Calculated properties

When PdNi3 (P4/mmm) is calculated with DFT (PBEsol), the lowest optical phonon at the zone centre (negative if imaginary) is 127.0 cm⁻¹. We ran PET-OMAD-S (machine-learned potential) on TiRhAs (P-62m) and found that its lowest optical phonon at the zone centre (negative if imaginary) is 87.75 cm⁻¹. When TiRh4Al5 (P4/mmm) is calculated with DFT (PBEsol), the lowest optical phonon at the zone centre (negative if imaginary) is 77.85 cm⁻¹. When Y4PdAg2Ga (R-3m) is calculated with PET-OMAD-S (machine-learned potential), the lowest optical phonon at the zone centre (negative if imaginary) is 59.46 cm⁻¹. When TiVC (I-42d) is calculated with MACE-MPA-0 (machine-learned potential), the lowest optical phonon at the zone centre (negative if imaginary) is 32.68 cm⁻¹. When Y4CuIn (P2_1/m) is calculated with PET-MAD-S 1.6 (machine-learned potential), the lowest optical phonon at the zone centre (negative if imaginary) is 11.82 cm⁻¹. When CdHg2S3 (Cmc2_1) is calculated with DFT (PBEsol), the lowest optical phonon at the zone centre (negative if imaginary) is 26.97 cm⁻¹. When Hf6In2S (Fm-3m) is calculated with PET-OMAD-S+D3(BJ) (machine-learned potential), the lowest optical phonon at the zone centre (negative if imaginary) is 49.53 cm⁻¹. When Co4Cu3 (R-3m) is calculated with MEAM (force field), the lowest optical phonon at the zone centre (negative if imaginary) is 51.91 cm⁻¹. We ran DFT (PBEsol) on Cs2CaI4 (I4/mmm) and found that its lowest optical phonon at the zone centre (negative if imaginary) is 13.28 cm⁻¹. When WSiC2 (R3m) is calculated with DFT (PBEsol), the lowest optical phonon at the zone centre (negative if imaginary) is 132.7 cm⁻¹. We ran MACE-MPA-0 (machine-learned potential) on Na2TaVSe4 (P-6m2) and found that its lowest optical phonon at the zone centre (negative if imaginary) is 34.83 cm⁻¹.